| compound | space group | functional | remark | energy of mixing from CaSe and PbSe in the Fm-3m structure [meV/atom] |
|---|---|---|---|---|
| cubic Ca₃PbSe₄ | No. 221 | PBEsol | doubtful | 6.846 |
| cubic CaPb₃Se₄ | No. 221 | vdW-DF-C09 | - | 10.63 |